Sr3SbBr3 (space group #221); PBEsol; hole effective mass (harmonic mean over directions): 0.299 m0; polycrystalline shear modulus in the Voigt-Reuss-Hill approximation: 17.45 GPa; Young's modulus (Voigt–Reuss–Hill average): 43.50 GPa; c11: 71.55 GPa; c12: 7.13 GPa
K2InH5 (space group #123); r2SCAN+D3(BJ); effective mass of electrons: 0.41 m0
Si2CN4 (space group #41), +2.25% shear deformation between [001] and [100]; PBEsol; static k value: 6.7
In3GaAs3P (space group R3m); PET-OMat-S (machine-learned potential); heat of formation: -0.22 eV/atom
Ta2W3V4 (space group P-3m1); r2SCAN; ρ(300 K): 15.5 micro-ohm cm
In2Al2N3Sb (space group #6); PET-OMat-S (machine-learned potential); polycrystalline shear modulus in the Voigt-Reuss-Hill approximation: 38.97 GPa; Young's modulus (Voigt–Reuss–Hill average): 102.2 GPa; maximum zone-centre phonon frequency ω_max of the modelled cell: 686.4 1/cm; Poisson's ratio (Hill): 0.311; polycrystalline longitudinal sound velocity: 5.103 km/s; shear sound speed (polycrystalline): 2.672 km/s
LaBiO4 (space group C2/c); r2SCAN (remark: doubtful); hole effective mass (harmonic mean over directions): 2.343 m0
Li3AgCl4 (space group #121); OFR2; heat of formation: -1.55 eV/atom